Calculated properties

Q: What does r2SCAN give for Sc4AuAsTe2 in P2/m?
A: The principal EFG component V$_{zz}$ at the As site is 0.91 ×10²¹ V/m², the asymmetry parameter of the electric field gradient at As is 0.90, the absolute value of the nuclear quadrupole coupling constant of arsenic is 6.87 MHz and the max. NQR freq. (As) is 3.88 MHz.